Simulation summary

At the hybrid DFT (HSE06) level, the Fe_Ga-F_O associate in β-gallium sesquioxide (charge +1, spin 5/2, on the O site with 3 Ga at a mean 1.91 Å and the Ga site with 6 O at a mean 2.00 Å, about C1 symmetry, nucleus: Fe with 5 O at 1.93 to 2.10 Å and 1 F at 2.19 Å, part of the defect and with the most spin) (remark: transition-metal guests' couplings missed their lab check; the orbital term is left out, and may be large) shows a principal value of A(⁵⁷Fe) closest to zero of -19.6 MHz, a principal component of the ⁵⁷Fe hyperfine tensor (second largest in magnitude) of -20.0 MHz, a ⁵⁷Fe hyperfine A-tensor principal value (largest in magnitude) of -20.1 MHz and a core polarisation contribution to the ⁵⁷Fe Fermi contact coupling of -29.9 MHz.